Computed values

trigonal ZrHfS₃Te [P3m1]
functional: r2SCAN+D3(BJ)
volume: 24 Å³ per atom

monoclinic Hg₂LiNaI₆ [Cm]
functional: r2SCAN meta-GGA
remark: without LO-TO splitting
top optical phonon: 195 cm⁻¹

orthorhombic LiNa₂O₉ [Imm2]
functional: HSE06 hybrid DFT
volume: 12 Å³ per atom

rhombohedral BiLi₂RbCl₆ [R-3]
functional: AM05
mean electron mass: 1.10 electron masses

Tl2Au2Se3S [Amm2], +2.4% uniaxial strain along [010]
functional: HISS
energy relative to the unstrained cell: 1.313 meV/atom
uniaxial stress, positive in tension: 0.643 GPa

monoclinic BiLaO₂S [P2₁/m]
functional: HSE06 hybrid DFT
mean distance from S to its 11 nearest neighbours: 3.320 Å

RhCu2Ga [P4/mmm]
functional: HSE06 hybrid DFT
density of states within about 0.2 eV of the Fermi level: 0.165 states/eV per atom
mean Fermi velocity: 8.601 10⁵ m/s
shear modulus (Hill average): 74.15 GPa
Young's modulus (Hill average): 193.8 GPa
elastic constant C11: 234.9 GPa
elastic constant C12: 165.4 GPa

cubic InCuNiHf [F-43m], (001)-plane biaxial strain: -3%
functional: HSE06 hybrid DFT
volume: 15 Å³ per atom